Computed values

crystal & symmetry & case & theory & remark & result \\
\hline
Hf1 Se8 Ta1 Zr2 & P2/m, #10 & neutral Vac_Zr (site 2 of 2), 24-atom host supercell & optB88-vdW & doubtful: the cell, or its vacuum, may be too small for this result & density of states within about 0.4 eV of the Fermi level 0.386 states/eV per atom \\
AlB2-type niobium diboride & - & Re_Nb, 1/8 substitution & HSE & - & density of states within about 0.4 eV of the Fermi level 0.290 states/eV per atom \\
As2 Hf1 Ni2 & P-3m1, #164 & neutral Vac_As, 30-atom host supercell & GGA-PBEsol & - & density of states within about 0.4 eV of the Fermi level 0.615 states/eV per atom \\
Cd2 S2 Se1 Te3 Zn4 & C2, #5 & - & GGA-PBEsol & - & density of states within about 0.4 eV of the Fermi level 0.037 states/eV per atom; energy of mixing from CdZn2STe2 and CdZn2SSe2 in the C222 structure 7.402 meV/atom \\